First-principles data

crystal & symmetry & functional & remark & formation energy [eV per atom] & experiment \\
\hline
Co2Ni2GeSi & P4mm & MACE-MPA-0 (machine-learned potential) & - & -0.3 & - \\
IrAg₅ & Cmmm & r²SCAN+SOC & - & 0.3 & - \\
Cd₃PbS₄ & Pm3̄m & LDA & - & -0.6 & - \\
Ti₆TaMoGe₄ & C2/m & PET-OMat-S (machine-learned potential) & - & -0.5 & - \\
Rh₂ZnGe & P4/mmm & LDA & - & -0.5 & - \\
MgAlAsO & Pca21 & MACE-MPA-0 (machine-learned potential) & - & -1.5 & - \\
SrBeSbH & P3m1 & HSE & doubtful: it includes the strain energy of another functional's geometry & -0.7 & - \\
Lu2Sn2O7 & C2/m & r²SCAN & - & -2.7 & - \\
In₃GaTe₆ & R3 & r²SCAN & - & -0.3 & - \\
Pt₂GeSi & Fm3̄m & GGA-PBEsol & - & -0.2 & - \\
CaPdAu & Imma & HSE & - & -0.8 & - \\
W₂SnS₅Te & Cm & r²SCAN+rVV10 & - & -0.5 & - \\
AgAlSeS & Cc & r²SCAN & - & -0.8 & - \\
NaCaAs & F4̄3m & HSE & doubtful: it includes the strain energy of another functional's geometry & -1.0 & - \\
Pb₃CdSnS₅ & R3m & MS-B86bl & doubtful: it includes the strain energy of another functional's geometry & -0.4 & - \\
dinickel silicide & Fm3̄m & LDA & - & -0.4 & Ni2Si (Pnma): formation enthalpy = -140.7 kJ/mol (298 K) \\